Simulation summary

ωB97M-V/SMD//B3LYP-D4 with no outer waters run on C6H9NO6 in an aqueous medium, singlet, protonated at amine N and carboxyl O ×2; ligand, in any protonation state: nitrilotriacetate finished: ε_HOMO = -10.055 eV, lowest unoccupied MO energy (orbital may be spatially diffuse) = 0.799 eV, implicit solvation energy = -207.7 kJ/mol, μ = 18.08 D
ωB97M-V/SMD//B3LYP-D4 with no outer waters run on monoanion [FeCl3(OH)]⁻ in water solution, tetrahedral, sextet finished: ε_HOMO = -10.214 eV, lowest unoccupied MO energy (orbital may be spatially diffuse) = -0.953 eV, implicit solvation energy = -200.5 kJ/mol, dipole moment μ about the centre of mass = 2.14 D
ωB97M-V/SMD//B3LYP-D4 with no outer waters run on C2H4N3⁺(aq), singlet, protonated at ring N ×2; ligand, in any protonation state: 1,2,4-triazole finished: ε_HOMO = -11.371 eV, lowest unoccupied MO energy (orbital may be spatially diffuse) = 1.143 eV, implicit solvation energy = -293.7 kJ/mol, dipole moment μ about the centre of mass = 5.11 D
ωB97M-V/SMD//B3LYP-D4 with no outer waters run on aqueous [Ba(C5H7O2)(H2O)7]⁺, distorted tricapped trigonal prismatic, singlet, ligand bound by 2 carbonyl O; ligand, in any protonation state: acetylacetonate finished: ε_HOMO = -8.547 eV, lowest unoccupied MO energy (orbital may be spatially diffuse) = 0.302 eV, implicit solvation energy = -293.4 kJ/mol, dipole moment μ about the centre of mass = 7.62 D